Ca2HgCdMo4O16 (P-4); r²SCAN+rVV10; formation energy -2.30 eV/atom
RbLiZnS2 (I-4m2); r²SCAN+rVV10; formation energy -1.33 eV/atom
Cu2NS4 (C2/m); r²SCAN+rVV10; formation energy -0.12 eV/atom
MgNb2O4 (Pbcn); r2SCAN; formation energy -2.75 eV/atom
Ag2WO4 (Fd-3m); PBEsol; formation energy -1.21 eV/atom; vs lab value: Ag2WO4 (phase not stated): formation enthalpy -221.2 kcal/mol (298 K)
Hf3CoIrCuInSb2 (P3m1); r2SCAN; formation energy -0.64 eV/atom
NiAuGa (P4mm); r²SCAN+rVV10; formation energy -0.20 eV/atom
Ca2Mg2As2Se (R-3m); r2SCAN; formation energy -1.47 eV/atom
CdIn3GeN5 (C2221); r2SCAN; formation energy -0.08 eV/atom
ZnAl2P2S (Pmn21); r2SCAN; formation energy -0.83 eV/atom
Ti10C9Sb2 (P-3m1); r2SCAN; formation energy -0.90 eV/atom
Nb2O5 (I-4); HSE06; formation energy -2.75 eV/atom; vs lab value: Nb2O5 (phase not stated): formation enthalpy -463.2 kcal/mol (298 K)
Cm2MoO6 (C2/c); r²SCAN+U; formation energy -3.01 eV/atom
Te15SeO48 (R-3); r²SCANh; formation energy -0.86 eV/atom
Na3Y4AgSe4S4 (C2/m); r2SCAN; formation energy -1.91 eV/atom
Ag8Ru8O27 (P1); r2SCAN; formation energy -0.74 eV/atom
Ge5O(AsO4)6 (R-3); r2SCAN; formation energy -1.46 eV/atom
Ta5Au4C3 (P3m1); r2SCAN; formation energy -0.44 eV/atom
NpN (Fm-3m); r2SCAN; formation energy -1.55 eV/atom; vs lab value: formation enthalpy -305 kJ/mol (298.15 K, assessed value, from vaporisation data near 2000 K, vapour pressure measurements)
B3ON2F (Pnma); r²SCAN+rVV10; formation energy -1.98 eV/atom
Ag16PbCd8Si7Se24S8 (Cm); HSEsol; formation energy -0.46 eV/atom
MgSc7In23TcS48 (R3); r2SCAN; formation energy -1.05 eV/atom
TiVO4 (C2221); HSE06; formation energy -2.88 eV/atom
MnAlSi (P4/nmm); r2SCAN; formation energy -0.28 eV/atom
Bi3AlO6 (P21); r²SCANh; formation energy -1.69 eV/atom
Sc7ThN8 (Fm-3m); r2SCAN; formation energy -2.03 eV/atom
Pd2In3Sn (Pn-3m); r2SCAN; formation energy -0.46 eV/atom
W3Mo3C4 (P63cm), non-spin-polarized; r2SCAN; formation energy 0.07 eV/atom
Sc7Ga(AsO4)8 (Cmm2), non-spin-polarized; r2SCAN; formation energy -2.34 eV/atom
CdTeI6 (R3); r²SCAN+rVV10; formation energy -0.34 eV/atom
Bi3AsO6 (P21/m); r2SCAN; formation energy -1.29 eV/atom
Ti3Cr3O (Fd-3m); r2SCAN; formation energy -0.78 eV/atom